DFT results

Formula & Case & Functional & Remark & Aluminum-27 A-tensor principal value closest to zero [MHz] & Principal ²⁷Al hyperfine coupling of second-largest magnitude [MHz] & Aluminum-27 A-tensor principal value with the largest magnitude [MHz] \\
\hline
wurtzite aluminum nitride & technetium at the aluminum position, charge -2, spin 2, about Cs symmetry, nucleus: Al with 4 N at 1.81 to 1.92 Å, 3.27 Å from the atom with the most spin, mean of 2 alike & HSE & the isotropic part lacks core polarization & 2.34 & 3.11 & 3.86 \\
sapphire (alumina) & rhodium at the aluminum position, charge +1, spin 1/2, about C1 symmetry, nucleus: Al with 6 O at 1.82 to 2.05 Å, 2.7 Å from the atom with the most spin & HSE & the isotropic part lacks core polarization & 5.16 & 5.18 & 9.15 \\